First-principles data

When the ligand transfer F* + Sn(CH3)4 → CH3* + SnF(CH3)3, which hands CH3 to a top Zn atom (originally bonded to 4 F and 1 O) on fluorine-passivated wurtzite ZnO(10-10) with 11.9 fluorine atoms per nm² (1.34 nm² cell) is calculated with r²SCAN+rVV10 (remark: the surface is metastable, as it has a lower form), the ΔZPE of activation from the adsorbed state is -0.03 eV, the zero-point vibrational energy correction to the TS energy, with separated reactants as the zero of energy is -0.02 eV, the change in zero-point energy on adsorption, before reaction is 0.01 eV and the ZPE(separated products) − ZPE(separated reactants) is -0.01 eV.
We ran r²SCAN+rVV10 on the reaction O-SiH2(NEt2)* + O3 → O-SiH2(NEtCHMe-OOOH)* (oxidant's insertion; following O-H* + SiH2(NEt2)2 → O-SiH2(NEt2)* + HNEt2; the grafted Si is bonded to one O of the surface) on α-cristobalite SiO$_{2}$(101) with 4.9 single Si-OH groups per nm² (1.63 nm² cell) (remark: other bonds change too) and found that its zero-point correction to the activation barrier from an intermediate is -0.05 eV, its ZPE correction to the apparent activation barrier, measured from the separated reactants is -0.04 eV and its zero-point energy correction to the reaction energy from the separated reactants to the product is 0.10 eV.
When the etch step *OH + *OH → *O + H2O(g) (H2O forming from OH and a neighbouring OH; once the site has reacted with 2 HCl) on bare r-TiO$_{2}$(110) (r = rutile) (1.15 nm² cell) is calculated with r²SCAN+rVV10 (remark: sensitive to the slab's thickness; the initial surface may have a lower form), the zero-point-energy contribution to the activation barrier is -0.10 eV and the zero-point correction to the reaction energy to the separated products is -0.07 eV.
We ran r²SCAN+rVV10 on the etch step (*Ge)2(*GeH)Ge(OH) + HF(g) + H2O(g) → (*Ge)(*GeH)GeF(OH) + *GeH + H2O(g) (HF breaking the Ge-Ge back bond, with H2O as the proton's relay) on Ge(100)-(2×1) surface with one OH and one H per dimer (all OH on the same side of the dimer row) (at the Ge that starts bonded to O at 1.80, Ge at 2.44, Ge at 2.45 and Ge at 2.52 Å, whose 2.44 Å bond breaks, 1.28 nm² cell) and found that its ZPE correction to E$_{a}$ (adsorbed state → TS) is -0.13 eV, its change in zero-point energy from the separated reactants to the transition state is 0.06 eV, its ZPE correction to the coadsorption energy of both molecules before reaction is 0.19 eV and its zero-point vibrational energy (ZPVE) correction to the reaction energy, with reactants and products at infinite separation is 0.02 eV.
When the reaction O-H* + ZnEt2 → O-ZnEt* + C2H6 (first ligand exchange) on chlorinated α-Al$_{2}$O$_{3}$(0001), with 5.1 terminal Cl and 5.1 bridging OH per nm² (1.37 nm² cell) is calculated with r²SCAN+rVV10, the zero-point vibrational energy (ZPVE) correction to the barrier height, measured from the adsorbed state is -0.14 eV, the ZPE correction to the apparent activation barrier, measured from the separated reactants is -0.13 eV, the zero-point vibrational contribution to ΔE$_{ads}$ in the pre-reaction state is 0.01 eV and the ZPE contribution to the overall reaction energy, with reactants and products both at infinite separation is -0.03 eV.
We ran r²SCAN+rVV10 on the etch step *RhF3 + *F → RhF4(g) (the Rh is an adatom, and takes F from the terrace) on Rh(111) with 1.0×10¹⁴ F/cm² on its terrace (0.99 nm² cell) (remark: r2SCAN+rVV10's magnetism here may be an artefact; the initial surface has a lower form) and found that its zero-point-energy contribution to the activation barrier is -0.02 eV.
We ran r²SCAN+rVV10 on the etch step (*As)2(*AsH)GaCl → the surface without it + GaCl(g) (GaCl leaving; once the site has reacted with 1 HCl) on bare (110)-oriented GaAs substrate (1.35 nm² cell) (remark: a structure isn't fully relaxed; it's only for a move to another site; the saddle may be that of another motion) and found that its zero-point vibrational energy correction to the barrier is -0.06 eV.
We ran r²SCAN+rVV10 on the etch step (*Si)(*SiH)2SiH → the surface without it + SiH2(g) (SiH2 leaving, with its neighbour's H) on Si(110) surface with each topmost Si atom bonded to one H atom (1.25 nm² cell) (remark: a structure isn't fully relaxed; the saddle covers only part of the step) and found that its zero-point vibrational energy correction to the barrier is -0.11 eV.
We ran r²SCAN+rVV10 on the reaction H(g) + CH3* → CH4(g) (abstraction by a radical) at a surface C atom on otherwise hydrogen-terminated diamond(111) (a neighbouring C bears H, 0.88 nm² cell) and found that its zero-point vibrational energy (ZPVE) correction to the barrier height, measured from the adsorbed state is 0.03 eV, its ZPE correction to the apparent activation barrier, measured from the separated reactants is 0.04 eV, its zero-point vibrational contribution to ΔE$_{ads}$ in the pre-reaction state is 0.01 eV and its ZPE contribution to the overall reaction energy, with reactants and products both at infinite separation is 0.13 eV.
When the reaction H2(g) + CH3* → H* + CH4(g) (exchange with a surface group; the molecule's H atom bonds to the surface group's C atom, and the rest of the molecule stays on the surface) at a surface Al atom on otherwise clean (110)-oriented AlSb surface (a neighbouring Sb bears H, 1.61 nm² cell) is calculated with r²SCAN+rVV10, the zero-point vibrational energy (ZPVE) correction to the barrier height, measured from the adsorbed state is 0.02 eV, the ZPE correction to the apparent activation barrier, measured from the separated reactants is 0.07 eV, the zero-point vibrational contribution to ΔE$_{ads}$ in the pre-reaction state is 0.05 eV and the ZPE contribution to the overall reaction energy, with reactants and products both at infinite separation is 0.16 eV.
We ran r²SCAN+rVV10 on the ligand transfer F* + SiHCl(CH3)2 → Cl* + SiHF(CH3)2, which hands Cl to a top Ga atom (originally bonded to 3 N and 3 F) on GaN(0001) with 3 F per 4 outermost Ga atoms (1.40 nm² cell) (remark: the polar slab has an unscreened field) and found that its ΔZPE of activation from the adsorbed state is 0.01 eV, its zero-point vibrational energy correction to the TS energy, with separated reactants as the zero of energy is 0.01 eV and its change in zero-point energy on adsorption, before reaction is -0.01 eV.
When the etch step (*Si)GeCl3 + *Si-Cl → *Si-*Si + GeCl4(g), where the two that stay were already bonded before the step (GeCl4 leaving, with a neighbour's Cl; once the site has reacted with 2 HCl) on (100)-oriented Si$_{0.5}$Ge$_{0.5}$ with a 2×1 surface whose dimer atoms each carry one Cl (at the Ge that starts bonded to Cl at 2.15, Cl at 2.15, Cl at 2.15 and Si at 2.43 Å, whose 2.43 Å bond breaks, 1.22 nm² cell) is calculated with r²SCAN+rVV10 (remark: includes the strain of a crowded layer; one random arrangement of the alloy), the zero-point vibrational energy correction to the barrier is -0.05 eV.